DFT results

According to DD-RSH-CAM, H at the N position in wurtzite AlN has a (2+/0) thermodynamic transition level above the valence band edge of 3.82 eV, a (2+/0) thermodynamic transition level below the conduction band edge of 2.58 eV, an acceptor ionization energy (0/-) of 5.51 eV, a (0/-) thermodynamic transition level below the conduction band edge of 0.88 eV, a (-/2-) thermodynamic transition level above the valence band edge of 5.84 eV and a (-/2-) thermodynamic transition level below the conduction band edge of 0.55 eV. At the dielectric-dependent range-separated hybrid r2SCAN level, V_Mo in free-standing monolayer 2H-MoS2 (remark: such values missed their lab check) shows a (-/2-) thermodynamic transition level above the valence band edge of 2.43 eV, a (-/2-) thermodynamic transition level below the conduction band edge of 0.32 eV and a (-1/-2) transition level referenced to vacuum of -4.22 eV. According to hybrid DFT (HSE06), a La–vacancy defect pair (La_{Hf}–V_{O}) in baddeleyite-type HfO2 (on O bonded to 3 Hf at 2.08 Å on average, magnetization 0 μB per cell at charge -1 and 1 μB per cell at charge -2) has a (-/2-) thermodynamic transition level above the valence band edge of 5.51 eV and a (-/2-) thermodynamic transition level below the conduction band edge of 0.20 eV. At the r2SCAN+rVV10+SOC level, CN on Te's site in free-standing monolayer 2H-MoTe2 (remark: such values missed their lab check) shows a (+/0) thermodynamic transition level above the valence band edge of 0.56 eV, a donor ionization energy (+/0) of 0.47 eV, a (+1/0) transition level referenced to vacuum of -4.38 eV, an acceptor ionization energy (0/-) of 1.01 eV, a (0/-) thermodynamic transition level below the conduction band edge of 0.02 eV and a (0/-1) transition level referenced to vacuum of -3.93 eV.